{"formula": "(100)-oriented CoAgIr surface", "sg": "Imm2", "case": "5.4 Å film", "xc": "PBE", "electronic density of states near the Fermi level (within about 0.2 eV) [states/eV per atom]": 1.125, "maximum local spin moment [Bohr magnetons]": 2.102}
{"formula": "Ag₂In₃", "case": "(0001)-oriented film, about 12 Å thick, with Al for the outermost In", "xc": "WC", "remark": "doubtful", "electronic density of states near the Fermi level (within about 0.2 eV) [states/eV per atom]": 0.432}